Relaxed structures from a DFT study of Fe on Al's site in Ga3AlP4 (P-43m)

They can include metastable forms and reference structures, such as a clean host or a free molecule. Learned potentials proposed many of the starting structures, and made any amorphous part.

A periodic cell (Al5FeGa18P24, charge -3, net moment 2 μB), relaxed in DD-RSH-CAM:
48
Lattice="-5.4595 -5.4595 5.4595 -5.4595 5.4595 5.4595 -5.4595 0 -10.9189" pbc="T T T"
P -6.849 -1.383 -9.525
P -6.819 1.35 -6.838
Al -5.46 0.007 -5.477
Ga -8.191 2.729 -5.491
Ga -8.199 -2.734 -5.436
P -9.536 -4.083 -4.066
P -6.81 -1.343 -4.105
P -9.568 1.375 -4.106
P -4.113 1.369 -4.121
Ga -10.899 -2.728 -2.735
Ga -5.461 -2.716 -2.724
Ga -13.636 -0.03 -2.73
Ga -8.198 0.009 -2.743
Ga -2.734 0.028 -2.74
Ga -10.949 2.726 -2.722
P -4.09 -1.356 -1.362
P -9.566 -1.337 -1.35
P -6.822 1.369 -1.37
P -9.56 4.101 -1.365
P -6.807 -4.091 -1.339
P -12.285 1.347 -1.339
Ga -8.19 -2.711 -0.002
Al -10.924 0.003 0.02
Al -5.458 0.005 -0.02
Ga -8.191 2.738 -0.002
P -6.815 -1.337 1.348
P -4.095 1.348 1.338
P -12.291 -1.358 1.361
P -9.559 1.369 1.369
P -6.821 4.099 1.363
Ga -10.919 -2.717 2.721
Ga -5.479 -2.728 2.73
Ga -13.645 0.028 2.736
Ga -8.182 0.009 2.739
Ga -2.743 -0.03 2.726
Ga -5.43 2.727 2.721
P -6.841 -4.083 4.062
P -4.114 -1.362 4.115
P -9.572 -1.343 4.103
P -6.812 1.374 4.104
Ga -8.18 -2.734 5.43
Al -10.921 0.006 5.477
Al -5.461 0.001 5.459
Ga -8.191 2.728 5.486
Fe -5.464 5.451 5.462
P -6.807 -1.364 6.802
P -9.562 1.349 6.836
P -9.535 -1.377 9.526

A periodic cell (Al5FeGa18P24, charge +2, net moment 3 μB), relaxed in DD-RSH-CAM:
48
Lattice="-5.4595 -5.4595 5.4595 -5.4595 5.4595 5.4595 -5.4595 0 -10.9189" pbc="T T T"
P -6.817 1.365 -6.81
Ga -8.176 -2.724 -5.492
Al -5.462 -0.01 -5.458
Ga -8.174 2.735 -5.453
P -9.546 -4.078 -4.065
P -6.827 -1.367 -4.099
P -9.549 1.371 -4.108
P -4.105 1.362 -4.098
Ga -10.942 -2.721 -2.721
Ga -8.188 -0.005 -2.733
Ga -2.752 -0.033 -2.747
Ga -10.864 2.736 -2.729
Ga -5.46 2.726 -2.728
P -6.826 -4.088 -1.363
P -9.557 -1.355 -1.359
P -4.124 -1.36 -1.366
P -15.001 -1.341 -1.367
P -12.279 1.371 -1.377
P -6.816 1.356 -1.363
P -9.546 4.106 -1.347
Ga -8.199 -2.74 -0.002
Al -10.908 0.011 -0.002
Al -5.468 -0.003 0.006
Ga -8.179 2.715 0
P -12.265 -1.352 1.355
P -6.832 -1.369 1.365
P -1.403 -1.352 1.395
P -9.554 1.365 1.36
P -4.113 1.367 1.364
P -6.818 4.112 1.357
Ga -5.435 -2.728 2.723
Ga -13.626 -0.032 2.738
Ga -8.192 -0.002 2.73
Ga -10.923 2.718 2.72
Ga -5.475 2.736 2.72
Ga -2.753 0.036 2.751
P -6.863 -4.084 4.094
P -9.564 -1.351 4.098
P -4.112 -1.356 4.107
P -6.817 1.373 4.096
Al -10.923 0.004 5.449
Ga -8.194 2.736 5.419
Ga -8.214 -2.716 5.476
Al -5.464 0.014 5.462
P -6.814 -1.356 6.809
P -9.557 1.366 6.821
Ga -8.164 0.009 8.162
Fe -10.913 -0.006 10.911

A periodic cell (Al5FeGa18P24, charge +1), relaxed in DD-RSH-CAM with forces of up to 0.15 eV/Å left:
48
Lattice="-5.4595 -5.4595 5.4595 -5.4595 5.4595 5.4595 -5.4595 0 -10.9189" pbc="T T T"
Ga -8.174 0.041 -8.195
P -6.836 1.388 -6.803
Ga -8.2 -2.736 -5.5
Al -5.476 0.002 -5.439
Ga -8.21 2.76 -5.428
P -9.643 -4.176 -4.184
P -6.846 -1.385 -4.102
P -9.554 1.356 -4.099
P -4.085 1.353 -4.079
Ga -10.881 2.759 -2.755
Ga -10.953 -2.739 -2.745
Ga -8.183 -0.008 -2.724
Ga -2.72 -0.027 -2.716
Ga -5.455 2.721 -2.723
P -9.553 -1.392 -1.384
P -4.116 -1.355 -1.36
P -12.271 1.388 -1.39
P -6.816 1.354 -1.353
P -9.566 4.114 -1.351
P -15.101 -1.259 -1.27
Ga -8.189 -2.746 -0.001
Al -10.909 0 -0.031
Al -5.465 0.001 0.029
Ga -8.189 2.727 -0.004
P -1.289 -1.268 1.279
P -12.259 -1.355 1.354
P -6.822 -1.39 1.38
P -9.558 1.356 1.351
P -4.108 1.391 1.39
P -6.816 4.112 1.35
Ga -5.427 -2.739 2.739
Ga -13.657 -0.032 2.711
Ga -8.197 -0.011 2.72
Ga -10.923 2.721 2.72
Ga -5.496 2.763 2.753
P -9.537 -1.382 4.101
P -4.086 -1.346 4.081
P -12.299 1.355 4.072
P -6.826 1.356 4.093
P -6.735 -4.177 4.185
Al -10.911 0.003 5.437
Ga -8.17 2.756 5.423
Fe -5.466 -5.446 5.468
Ga -8.179 -2.737 5.491
Al -5.464 0.006 5.459
P -6.84 -1.345 6.837
P -9.546 1.384 6.802
Ga -8.207 0.041 8.194

A periodic cell (Al5FeGa18P24, charge +1, net moment 2 μB), relaxed in DD-RSH-CAM:
48
Lattice="-5.4595 -5.4595 5.4595 -5.4595 5.4595 5.4595 -5.4595 0 -10.9189" pbc="T T T"
P -6.807 1.347 -6.825
Ga -8.162 -2.716 -5.501
Al -5.45 -0.007 -5.463
Ga -8.157 2.731 -5.472
P -9.492 -4.063 -4.067
P -6.818 -1.362 -4.104
P -9.548 1.38 -4.119
P -4.103 1.362 -4.097
Ga -13.609 -0.004 -2.759
Ga -10.94 -2.733 -2.739
Ga -8.189 0.008 -2.744
Ga -2.757 -0.028 -2.734
Ga -5.461 2.729 -2.726
Ga -10.883 2.754 -2.75
P -6.826 -4.091 -1.365
P -9.549 -1.363 -1.375
P -4.127 -1.364 -1.357
P -14.937 -1.35 -1.383
P -12.265 1.373 -1.39
P -6.817 1.352 -1.357
P -9.546 4.101 -1.356
Ga -8.196 -2.734 -0.001
Al -10.911 0.008 -0.015
Al -5.474 -0.004 0.016
Ga -8.183 2.718 0.003
P -12.256 -1.361 1.35
P -6.837 -1.372 1.381
P -1.448 -1.354 1.404
P -9.559 1.356 1.356
P -4.124 1.371 1.375
P -6.824 4.107 1.363
Ga -5.444 -2.743 2.741
Ga -13.623 -0.036 2.732
Ga -8.192 0.012 2.744
Ga -10.921 2.724 2.722
Ga -5.468 2.76 2.748
Ga -2.771 0.02 2.755
P -6.908 -4.064 4.091
P -4.121 -1.361 4.112
P -9.575 -1.346 4.102
P -6.818 1.381 4.109
Ga -8.211 2.733 5.449
Fe -5.458 5.429 5.439
Ga -8.232 -2.703 5.485
Al -10.933 0.006 5.462
Al -5.459 0.019 5.46
P -6.801 -1.36 6.795
P -9.563 1.353 6.83

A periodic cell (Al5FeGa18P24, charge +1, net moment 4 μB), relaxed in DD-RSH-CAM:
48
Lattice="-5.4595 -5.4595 5.4595 -5.4595 5.4595 5.4595 -5.4595 0 -10.9189" pbc="T T T"
Ga -8.185 0.005 -8.188
P -6.807 1.36 -6.821
Ga -8.174 -2.712 -5.476
Al -5.446 0.004 -5.453
Ga -8.185 2.712 -5.465
P -9.55 -4.058 -4.094
P -6.81 -1.352 -4.097
P -9.553 1.36 -4.099
Ga -10.935 -2.714 -2.725
Ga -8.183 -0.003 -2.73
Ga -2.725 -0.019 -2.726
Ga -10.913 2.714 -2.729
Ga -5.469 2.729 -2.733
P -6.827 -4.091 -1.371
P -15.015 -1.359 -1.357
P -4.102 -1.354 -1.351
P -9.553 -1.35 -1.356
P -12.29 1.365 -1.368
P -6.818 1.366 -1.357
P -9.564 4.099 -1.361
Ga -8.188 -2.73 -0.002
Al -10.927 0.006 -0.009
Al -5.464 0.003 0.003
Fe -0.015 -0.005 0.004
Ga -8.192 2.724 0
P -12.28 -1.359 1.346
P -9.549 -4.087 1.371
P -6.83 -1.348 1.36
P -9.569 1.364 1.352
P -4.097 1.36 1.359
P -6.813 4.099 1.359
Ga -5.451 -2.714 2.719
Ga -13.653 -0.026 2.721
Ga -8.202 0.002 2.728
Ga -10.912 2.731 2.731
Ga -5.464 2.715 2.727
P -6.828 -4.056 4.097
P -9.573 -1.353 4.094
P -4.095 -1.351 4.09
P -6.821 1.359 4.095
Ga -8.207 -2.712 5.47
Al -10.924 0.004 5.46
Al -5.454 0.001 5.454
Ga -8.193 2.715 5.455
P -6.82 -1.344 6.816
P -9.565 1.366 6.823
P -6.831 4.087 6.83
Ga -8.192 0.001 8.185
